Calculated properties

1. ordered In0.5Ga0.5Bi (space group I-42d): DFT-PBEsol density of states within about 0.2 eV of the Fermi level 0.093 states/eV per atom, shear modulus (Hill average) 16.79 GPa, Young's modulus (Hill average) 44.01 GPa, elastic constant C11 54.01 GPa, elastic constant C12 31.20 GPa, elastic constant C13 31.10 GPa
2. (110) L10 IrTa surface, d_slab = 8.1 Å: DFT-r2SCAN density of states within about 0.2 eV of the Fermi level 0.841 states/eV per atom
3. (110) HfY4N5 surface (space group I4/m), d_slab = 10.7 Å: HSE12s density of states within about 0.2 eV of the Fermi level 0.249 states/eV per atom
4. (001) InCo4O8 surface (space group F-43m), d_slab = 12.2 Å: BEEF-vdW density of states within about 0.2 eV of the Fermi level 0.701 states/eV per atom, spin polarisation near the Fermi level -64.60 %, largest spin moment on one atom 0.373 μB